Calculated properties

RuPt2Ni2Si4 [P3m1] was studied in MACE-MPA-0 (machine-learned potential), where its formation energy equals -0.28 eV per atom.

Within rev-vdW-DF2, MoNbTe4 [P-6m2] is found to have a formation energy of -0.34 eV per atom.

Within PET-OMAD-S (machine-learned potential), orthorhombic indium yttrium scandium nitride InYSc₂N₄ [Pmm2] is found to have a formation energy of -1.37 eV per atom.

Within PBE+U, monoclinic MnTlOF₃ [P2₁] is found to have a formation energy of -2.16 eV per atom.

Within DFT-LDA, RuIrO4 [Cmmm] is found to have a formation energy of -1.40 eV per atom.

B1 SiC was studied in r2SCAN+rVV10 (remark: doubtful: it includes the strain energy of another functional's geometry), where its formation energy equals 0.45 eV per atom. Experiment gives SiC (β, cubic, F-43m) a formation enthalpy of -65.3 kJ/mol (298 K).

Within DFT (PBEsol), theta-Ni2Si [P63/mmc] is found to have a formation energy of -0.59 eV per atom. When Ni2Si (δ, orthorhombic, Pnma) is measured, the formation enthalpy is -33.6 kcal/mol, or -0.486 eV/atom.

Within TPSS, monoclinic iridium platinum silicide IrPt₃Si₄ [Pm] (remark: doubtful: it includes the strain energy of another functional's geometry) is found to have a formation energy of -0.68 eV per atom.